Calculated properties

compound; symmetry; functional; result
Ni3TeO6 (nickel orthotellurate); R-3; r²SCAN+U; "effective mass of conduction electrons within the a–b plane 0.37 m_0; effective electron mass in the c direction 0.39 m_0"
LiPbInCl6; P-31c; r²SCAN+rVV10; "effective mass of conduction electrons within the a–b plane 1.3 m_0; effective electron mass in the c direction 1.0 m_0"
RbTaB2O6; Pmn21; DFT (r2SCAN); "b-axis electron effective mass 0.59 m_0; effective electron mass in the c direction 1.3 m_0; me* along a 2.0 m_0"
C6H16I2N2Pt; C2/c; r²SCAN+rVV10; "effective mass of electrons at an angle of 13° to [101] 0.84 m_0; b-axis electron effective mass 1.2 m_0; effective mass of electrons at an angle of 3° to [10−1] 11 m_0"
K4ZnU3N8; R-3m; DFT (r2SCAN); "effective mass of conduction electrons within the a–b plane 2.2 m_0; effective electron mass in the c direction 3.6 m_0"
Ge2PoO6; P-31m; DFT (r2SCAN); "effective mass of conduction electrons within the a–b plane 0.79 m_0; effective electron mass in the c direction 0.67 m_0"
K3ScS3; C2/m; r²SCAN+rVV10; "effective electron mass at 5° to the a direction 0.94 m_0; electron effective mass me* at 5° from the (001) normal 6.0 m_0; b-axis electron effective mass 19 m_0"
BaHg2ZnF8; P2/m; DFT (r2SCAN); "effective mass of electrons at an angle of 5° to [101] 0.46 m_0; b-axis electron effective mass 0.49 m_0; effective mass of electrons at an angle of 4° to [10−1] 0.58 m_0"